Calculated properties

Q: What does HISS give for the (100) face of HgNaPS4 [#82] (d_slab = 12.7 Å) (remark: doubtful: the cells may differ in a second way, such as a distortion that only some of them made, so their differences needn't come from the stated change)?
A: The ionisation energy is 6.69 eV.